orthorhombic AuCaMg in Pnma by r2SCAN → field gradient Vzz (Ca) 1.37 ×10²¹ V/m², field gradient's asymmetry (Ca) 0.27, quadrupole coupling size (Ca) 1.35 MHz, highest NQR line (Ca) 0.287 MHz, field gradient Vzz (Mg) -0.56 ×10²¹ V/m², field gradient's asymmetry (Mg) 0.24
tetragonal Mo<sub>2</sub>NpO<sub>6</sub> in P4<sub>2</sub>/mnm by r2SCAN+U → hole mass (in the ab plane) 1.4 m_e, hole mass (along c) 2.1 m_e
cubic Ba<sub>2</sub>DyO<sub>6</sub>Sb in Fm-3m by r2SCAN → mean electron effective mass 0.41 m_e
KInSi2O6 in C2/c by HSE06 → calculated least direct gap 5.52 eV, calculated band gap with spin-orbit coupling 5.49 eV